Q: What does ωB97X-D3(BJ) give for gaseous Mo(OH)3 (name: trihydroxomolybdenum)?
A: The central atom–ligand distance d(Mo–O) is 1.899 Å and the oxygen–molybdenum–oxygen angle is 120 °.